DFT results

With PBEsol, we obtain for an AlGaP2(11-20) slab (P3m1, #156) (thickness t = 5.8 Å) an ionization potential (IP) of 5.65 eV.
Calculations on Be2LaYO5 (Cc) with SevenNet-l3i5 (machine-learned potential) yield a formation enthalpy of -3.11 eV/atom.